Simulation summary

Sn₂Ba₃ [#96], As-for-Sn substitution (As_Sn), in the growth that favours it most
functional: r2SCAN with HSE06 band edges
remark: further charges may be stable
formation energy with Fermi level in mid gap: 0.82 eV

CuCaSF [#129], N-for-S substitution (N_S), in the growth that favours it most
functional: r2SCAN with HSE06 band edges
formation energy with Fermi level in mid gap: 3.57 eV

theta-Al₂O₃, Mg-for-Al substitution paired with a N-for-O substitution (Mg_Al–N_O)
functional: HSE06
remark: Mg_Al–N_O(+3) has rearranged away from the named sites; the host may rearrange around Mg_Al–N_O(+3); shallow levels aren't counted
highest stable charge: 3 e

K2SrP4O12 [I-4], F on O's site, site 8g at 0.11 0.69 0.04
functional: r2SCAN with HSE06 band edges
emission width at 300 K (hole capture at charge -1): 0.97 eV

Chevrel phase Mo₆CaS₈, neutral S vacancy (V_S), site 6c at 0 0 0.24, S-rich
functional: r2SCAN
formation energy: 3.03 eV

In₂TeSe₂ [#109], Co-for-In substitution (Co_In)
functional: r2SCAN+rVV10 with HSE06 band edges
transition level above valence band (0/-1): 0.73 eV
transition level below conduction band (0/-1): 1.47 eV

SnInCuSe₄(001) surface [#82], outermost layer 2 Se, subsurface CuIn, from the bulk band edges
functional: r2SCAN+rVV10
ionization energy: 5.53 eV

TaHfN(100) surface [#129], outermost layer half a plane of TaHfN, subsurface TaHfN
functional: r2SCAN
outer atoms move out from slab middle (Hf): -0.34 Å
outer atoms move out from slab middle (Ta): -0.05 Å
outer atoms move out from slab middle (N): -0.25 Å

Co₂K₆O₅(110) surface [#136], outermost layer CoO₂, subsurface 4 K, from the bulk band edges
functional: HSE06
ionization energy: 3.13 eV

RhBa₄O₆(101̄1) surface [#167], outermost layer half a plane of Rh, subsurface 2 O, from the bulk band edges
functional: HSE06
ionization energy: 4.00 eV

Zr₀.₆₁₉Mo₀.₃₈₁S₂ [#164], random mixed crystal
functional: r2SCAN+rVV10
formation energy: -1.34 eV/atom

CuZrGe(100) surface [#62], outermost layer Zr, subsurface Cu
functional: r2SCAN
work function: 2.78 eV